DFT results

Crystal, System, Theory, Remark, Result
6H-SiC(0001) contacted by Pt2Ga3, -, r²SCAN with HSE06 band edges, this method failed its lab check, Schottky barrier height for electrons 1.43 eV; Schottky barrier height for holes 1.48 eV
cubic Dy2O3(110) with a SnSe(010) (Cmcm) overlayer, -, r²SCAN+rVV10, -, interface separation energy 0.75 J/m^2; shortest distance across the interface 2.10 Å; potential step due to the interface dipole 1.47 eV
"platinum contact on GaN, Pt(001)/GaN(0001), with phosphorus on the nitrogen site at the interface", 1.42×10¹⁴ per cm², r2SCAN meta-GGA, a lone dopant may differ; an idealized interface; this method failed its lab check on Si and Ge, "energy at the N site in bulk GaN relative to the main interface site 1.76 eV; relative energy (N-site substitution in the 6th GaN atomic layer vs. main interfacial site) 1.74 eV; site energy w.r.t. the main interface site (substituting for N, 4th GaN atomic layer) 1.67 eV; E(N site, 2nd GaN atomic layer) − E(main interface site) 0.20 eV; site preference energy for N substitution in the interface, measured from the main interface site 0.00 eV"
TiSi2(010) (Cmcm) with an orthorhombic Ti3B4(001) overlayer, -, r²SCAN+rVV10, -, shortest distance across the interface 2.36 Å
4H-SiC channel with a Pr0.6Sc0.4O1.5 dielectric, -, r²SCAN with hybrid band edges, a learned potential made the glass; this method failed a lab check: barrier for electrons; 4f levels left out, conduction band discontinuity (insulator relative to the semiconductor) 0.235 eV
Li(110) on an Al-terminated 211 MAX-structured Ti2AlN(0001) substrate, -, r²SCAN+rVV10, -, work of interfacial separation per unit area 1.90 J/m^2; work of adhesion (capped at twice the metal surface energy) 1.10 J/m^2; Young–Dupré contact angle 0 °; equilibrium interfacial distance d_0 2.17 Å
orthorhombic Sb2S3(100) with a cubic ZnS(110) overlayer, -, r²SCAN+rVV10, -, interface separation energy 0.29 J/m^2; shortest distance across the interface 2.50 Å; potential step due to the interface dipole 0.70 eV
Pm-3m MgAg(110) on F-43m CdTe(110), -, r²SCAN+rVV10, -, shortest distance across the interface 2.76 Å; potential step due to the interface dipole -0.22 eV
"interface between largely disordered BeTl and Al2O3, with 7 interfacial O atoms per nm²", -, r2SCAN meta-GGA, a learned potential made the glass, separated-electrode WF 4.308 eV
TiZn2 on 6H-SiC(0001), -, r²SCAN with HSE06 band edges, this method failed its lab check, Schottky barrier height for electrons 0.65 eV; Schottky barrier height for holes 2.26 eV
Sn in place of Al or Ga at the interface of AlN on GaN(0001), 2.85×10¹⁴ per cm², r2SCAN meta-GGA, -, "energy at the Ga site in bulk GaN relative to the main interface site -0.15 eV; energy on the Ga site in the fifth atomic layer of GaN relative to the main interface site -0.06 eV; E(Ga site, GaN atomic layer 3) − E(main interface site) 0.00 eV; energy of the Ga-site substitutional defect in the first atomic layer on the GaN side, relative to the primary interface site 0.17 eV; E(Al site, 2nd AlN atomic layer) − E(main interface site) 0.26 eV; energy at the Al site in bulk AlN relative to the main interface site 0.27 eV"
interface between CuNi and SiO2, -, r²SCAN with HSE06 band edges, a learned potential made the glass; doubtful, Schottky barrier height for holes 5.054 eV
"interface between largely disordered Sr and ZrO2, with 2 interfacial O atoms per nm²", -, r2SCAN meta-GGA, a learned potential made the glass, separated-electrode WF 2.769 eV; unrelaxed work of separation 3.223 J/m^2
6H-SiC(000-1) contacted by Sc, -, r2SCAN meta-GGA, -, areal energy density of the interface -0.89 J/m^2
ZnTe(001) contacted by LaSi, -, r²SCAN with HSE06 band edges, this method failed a lab check: a barrier's change between two contacts on one III–V crystal; this method failed a lab check: a barrier's change between two nitrides or other such compounds on Si or Ge, Schottky barrier height for electrons 0.92 eV; Schottky barrier height for holes 1.04 eV
In0.5Ga0.5As/InAs0.125P0.875 on InP(001), -, HSE06 + spin-orbit coupling, -, conduction band offset (second layer relative to the first layer) 0.231 eV; valence band offset (first layer relative to the second layer) 0.351 eV; computed energy gap of the first layer 0.652 eV; computed energy gap of the second layer 1.234 eV
interface between Ru and ZrO2, -, r²SCAN with HSE06 band edges, a learned potential made the glass; doubtful, Schottky barrier height for holes 3.498 eV
rhombohedral CaCN2(01-12) with a hexagonal NbN(10-10) overlayer, -, r²SCAN+rVV10, -, shortest distance across the interface 2.07 Å; potential step due to the interface dipole 1.44 eV
amorphous Lu0.8Si0.2O1.6 on GaN, -, dielectric-dependent PBE0, a learned potential made the glass, computed insulator bandgap E_g 6.092 eV
Pnma LaFeO3(100) on P-4m2 Ga2AsP(112) [zincblende (110)], -, r²SCAN+rVV10, -, interface separation energy 1.41 J/m^2; shortest distance across the interface 1.95 Å; potential step due to the interface dipole -1.51 eV
I-42d CuInSe2(110) on P-4m2 AlInP2(100) [zincblende (110)], -, HSE06 hybrid DFT, not checked against measurements, valence band offset (film relative to the substrate) 0.30 eV; conduction band offset (film relative to the substrate) -1.14 eV
W(110) on a X2 oxyorthosilicate-structured Y2SiO5(001) substrate, -, r²SCAN+rVV10, -, equilibrium interfacial distance d_0 2.31 Å
Ge in place of Si at the interface of NiSi(100) on Si(111), 1.3×10¹⁴ per cm², r2SCAN meta-GGA, an idealized interface; this method failed its lab check, "electron Schottky barrier height shift, doped minus undoped -0.01 eV"
I41/amd Mo2N(001) on P4/nmm SrTiN2(001), -, r²SCAN+rVV10, -, shortest distance across the interface 2.28 Å; potential step due to the interface dipole 2.31 eV